Calculated properties

* Mo4InGeC2 (P-6m2): DFT-PBEsol softest optical mode frequency at q = 0 (negative if unstable) 73.66 cm-1
* Sn3Si2 (Imma), neutral Sn-on-Si antisite (site 1 of 2), 30-atom cell: DFT-r2SCAN mean radial displacement of the defect's first coordination shell (positive outward) 0.179 Å, maximum host-atom displacement 0.186 Å
* orthorhombic Sn₂SSe₂Te (#44): DFT-r2SCAN enthalpy of formation -0.35 eV/atom
* InGa3S6 (P1): DFT-PBEsol mh* (harmonic average over directions) 0.756 m0, median energy of optical transitions 5.550 eV
* monoclinic Mg₄ZnCdO₆ (#6): PBEsol+D3(BJ) (remark: doubtful: it includes the strain energy of another functional's geometry) enthalpy of formation -2.29 eV/atom
* monoclinic MgIrP (#14), Pt replacing Ir (Pt_{Ir}), 1-in-8 replacement: r²SCAN+rVV10 electronic DOS in a window of about ±0.4 eV centered on the Fermi energy 0.209 states/eV per atom
* rhombohedral CeLuGa₂O₆ (#155): DFT-PBEsol electronic DOS in a window of about ±0.4 eV centered on the Fermi energy 0.706 states/eV per atom, spin polarisation near the Fermi level 89.85 %, max. atomic spin moment ms 0.963 μ_B
* tetragonal Ca₆ZnAl (#139), (100) surface, d_slab = 5.3 Å: DFT-r2SCAN work function Φ 2.93 eV
* orthorhombic DyMoB₄ (#55), (010) surface, d_slab = 5.8 Å: DFT-PBEsol average distance from each atom to its closest neighbor 1.920 Å, geometric slab thickness excluding atomic radii 4.183 Å, minimum nearest-neighbour distance 1.682 Å
* orthorhombic La₄Cu₃S₄O₄ (#42), neutral La self-interstitial (Laᵢ), relative to the pure elements, supercell of 30 atoms: DFT-r2SCAN defect formation energy -0.98 eV
* ScLiSe2 (P-421m): DFT-HSE06 calculated band gap Eg 1.93 eV
* tetragonal vanadium(III) oxyfluoride (#92), (001) surface, d_slab = 4.6 Å: WC work function Φ 3.65 eV
* tetragonal ScMn₄Al₈ (#139), neutral missing Mn atom (v_{Mn}), relative to the pure elements, supercell of 26 atoms: DFT-r2SCAN (remark: doubtful: a missing or small moment may come from starting with too little spin, or none) defect formation energy 1.63 eV
* orthorhombic lutetium(III) telluride (#70), (001) surface, d_slab = 18.9 Å: HISS+SOC CBM depth below vacuum 3.85 eV
* tetragonal Nb₂WSi₂ (#127), (100) surface, d_slab = 9.8 Å: HISS+SOC work function Φ 4.48 eV
* tetragonal Ta₃In (#123): r²SCAN+D3(BJ) electronic DOS in a window of about ±0.2 eV centered on the Fermi energy 0.524 states/eV per atom, ⟨vF⟩ 4.027 10⁵ m/s
* 1T-vanadium diselenide (#164), N replacing Se (N_{Se}), 1-in-18 replacement: rVV10 lattice parameter along the a axis 3.387 Å, unit cell dimension c 6.195 Å, mean dopant–neighbour distance over the 3 closest atoms 1.891 Å, change in average atomic volume -1.408 %
* ZrPtS3Te (P3m1), neutral Te vacancy, 24-atom cell, from the pure elements: DFT-HSE06 (remark: doubtful: it includes the strain energy of another functional's geometry) defect formation energy 1.89 eV
* gallium antimonide, (100)-oriented slab, thickness ≈ 14 Å, P substituted for the outermost Sb: DFT-PBEsol average distance from each atom to its closest neighbor 2.628 Å, geometric thickness (center to center of the outermost atoms) 9.946 Å, nearest-neighbour distance from a substitution site to the rest of the slab 2.443 Å
* hexagonal CrMoPt₆ (#187): TM enthalpy of formation -0.21 eV/atom
* cubic Yb₃InC (#221), Mg replacing In (Mg_{In}), 1-in-8 replacement: DFT-r2SCAN change in average atomic volume 0.469 %
* Ga8AsSb7 (P2): DFT-HSE06 calculated largest energy gap near the Fermi level 0.729 eV, calculated E_LUMO − E_HOMO 0.729 eV
* tetragonal Ba₅SrLa₂In₈ (#139): WC electronic DOS in a window of about ±0.4 eV centered on the Fermi energy 0.728 states/eV per atom
* tetragonal Sr₄Mg₃Al (#123): DFT-r2SCAN enthalpy of formation -0.07 eV/atom